DFT results

According to r2SCAN+rVV10, monoclinic InEuBS₃ (C2/m, #12) has a ρ of 4.30 g/cm³, an atomization energy per atom of 4.44 eV atom⁻¹ and a D(EF) of 0.14 per eV per atom.
At the DFT (r2SCAN) level, monoclinic Ga₂EuH₈ (C2/m, #12) shows a ρ of 3.65 g/cm³, an E_compound − E_competing phases of 66 meV atom⁻¹ and an atomization energy per atom of 2.59 eV atom⁻¹.
At the DFT (r2SCAN) level, rhombohedral ScCu₃O₆ (R-3m, #166) shows a ρ of 3.79 g/cm³ and an atomization energy per atom of 4.48 eV atom⁻¹.
At the HSEsol level, trigonal ScLuRb₂Cl₆ (P-3m1, #164) shows a ρ of 3.62 g/cm³.
At the DFT (r2SCAN) level, rock-salt CsF shows a ρ of 4.65 g/cm³ and an atomization energy per atom of 3.64 eV atom⁻¹. Experiment gives it a density of 4.65 g/cm³ and a cohesive energy of 164.5 kcal/mol, or 3.567 eV per atom.
At the DFT (r2SCAN) level, double perovskite TiMgGd₂O₆ shows a ρ of 6.95 g/cm³, an E_compound − E_competing phases of -8 meV atom⁻¹ and an atomization energy per atom of 6.68 eV atom⁻¹.
At the DFT (r2SCAN) level, half-Heusler SnCoTa shows a ρ of 11.48 g/cm³, an E_compound − E_competing phases of -110 meV atom⁻¹ and an atomization energy per atom of 5.56 eV atom⁻¹.
According to DFT (r2SCAN), Li3NbTe4 (P-43m) has a ρ of 3.55 g/cm³, an E_compound − E_competing phases of 74 meV atom⁻¹ and an atomization energy per atom of 3.34 eV atom⁻¹.